We ran PET-OMat-S (machine-learned potential) on tetragonal Rh2LaP2 [I4/mmm, No. 139] and found that its formation energy is -1.09 eV/atom.
When hexagonal NbTiSiC [P-6m2, No. 187] is calculated with r²SCAN, the formation energy is -0.76 eV/atom.
We ran SCAN on hexagonal Ti2Se [P6_3/mmc, No. 194] and found that its formation energy is -0.80 eV/atom.
When SrPtAl2 [R3m] is calculated with r²SCAN, the formation energy is -0.83 eV/atom.
We ran LDA on tetragonal LuLaP2 [P4/mmm, No. 123] and found that its formation energy is -1.49 eV/atom.
We ran MACE-MPA-0 (machine-learned potential) on tetragonal Mg3ScLuLa [I4/mmm, No. 139] and found that its formation energy is -0.05 eV/atom.
When L21 AlRh2Mn is calculated with LAK, the formation energy is -0.87 eV/atom.
We ran rVV10 on rhombohedral Ge2TiNbO6 [R3, No. 146] and found that its formation energy is -2.27 eV/atom.
We ran PET-MAD-S 1.6 (machine-learned potential) on BaCd2AgGe [I4mm] and found that its formation energy is -0.38 eV/atom.
When rhombohedral ordered Sc0.4In0.4Ga0.2N [R-3m, No. 166] is calculated with MACE-MPA-0 (machine-learned potential), the formation energy is -0.66 eV/atom.
When monoclinic PbZnAsSb [Cc, No. 9] is calculated with HSE06, the formation energy is -0.06 eV/atom.
We ran LDA on tetragonal ZnAl [I4_1/amd, No. 141] and found that its formation energy is 0.03 eV/atom.
We ran PET-OMat-S (machine-learned potential) on trigonal Li2GeSTe2 [P3m1, No. 156] and found that its formation energy is -0.52 eV/atom.
We ran LDA on rhombohedral NiV3Ta2 [R-3m, No. 166] (remark: doubtful: it includes the strain energy of another functional's geometry) and found that its formation energy is -0.13 eV/atom.
We ran r²SCAN on orthorhombic In2ZnCu3Hf3Mg3 [Imm2, No. 44] and found that its formation energy is -0.09 eV/atom.
We ran r²SCAN on triclinic B6N2P2SbAs [P1, No. 1] and found that its formation energy is -0.17 eV/atom.